We ran HSE06 on PtS2 [Pbca] and found that its theoretical monolayer band gap is 3.03 eV.
When the random-alloy phase of LaVxAs1−xO4 (x = 0.5) [#14] is calculated with r2SCAN, the E_form is -2.9 eV/atom.
When a random alloy of Ge0.25Sn0.75S [Pnma] is calculated with r2SCAN+rVV10, the V/N is 24 Å³ per atom.
We ran HSE06 on the (110) face of cubic GaIn3P4 [#215] (InGaP2 termination above P, from the bulk band edges) and found that its E_vac − E_CBM is 4.1 eV.
When the (010) face of monoclinic GaCuTeSe [#9] (GaTeSe termination above Cu, from the bulk band edges) is calculated with r2SCAN+rVV10, the E_vac − E_CBM is 4.2 eV.
We ran r2SCAN on BaCuTe2O7 [Ama2] and found that its energy above the hull (EAH) is 0.0 meV/atom, its cohesive energy E_c is 4.30 eV/atom, its ρ_calc is 6.09 g/cm³ and its formation enthalpy with spin-orbit coupling is -1.526 eV/atom.
When the (10-10) face of hexagonal AlMnLa3S7 [#173] (half a layer of Mn termination above S, from the bulk band edges) is calculated with HSE06, the valence band maximum below the vacuum level is 5.4 eV.
We ran r2SCAN on the (100) face of cubic SnF3 [#225] (F termination above Sn2F4, from the bulk band edges) and found that its valence band maximum below the vacuum level is 7.9 eV.
We ran r2SCAN on the (100) surface of Sc3RuC4 [C2/m] (ending in Sc over 2 C) and found that its work function is 2.2 eV.
We ran r2SCAN on the (001) face of monoclinic Sn2ZnNa6 [#12] (Na termination above Na and Sn) and found that its isotropic part of the surface stress tensor (positive for tension) is 0.2 N/m.
We ran r2SCAN on Ir at infinite dilution in hexagonal GaCr2C [#194] (remark: it replaces Ga) and found that its enthalpy of solution at saturation is 0.67 eV, its volume change is -0.1 Å³ per solute atom and its solute magnetic moment is 0.4 Bohr magnetons.
When Co at the Sc position in monoclinic ScY5N6 [#12] (Δμ at the growth limit of lowest defect ΔH_f) is calculated with r2SCAN with HSE06 band edges (remark: further charges may be stable), the E_f(q = +1, E_F = E_VBM) is 2.48 eV, the E_f(q = 0, E_F = E_VBM) is 2.81 eV, the E_f(q = -1, E_F = E_VBM) is 3.44 eV and the E_f(q = -2, E_F = E_VBM) is 4.61 eV.
We ran HSE06 on the (110) face of elpasolite FeKCs2F6 (2 F termination above Cs2KFeF2, from the bulk band edges) and found that its E_vac − E_CBM is 2.9 eV.
When Al at infinite dilution in tetragonal V3B2 [#127] is calculated with r2SCAN (remark: it replaces V), the enthalpy of solution at saturation is 0.58 eV and the volume change is 0.7 Å³ per solute atom.
When a self-trapped electron in Y2WO6 [P212121] is calculated with r2SCAN, the E_ST is 0.71 eV, the trap level below the conduction band edge is 1.66 eV, the distortion energy E_dist is 0.95 eV and the hopping activation energy E_a is 0.18 eV.
When the (10-2) face of triclinic MgFeC2O6 [#2] (2 O termination above MgFeC2O2, from the bulk band edges) is calculated with r2SCAN+U, the E_vac − E_CBM is 2.5 eV.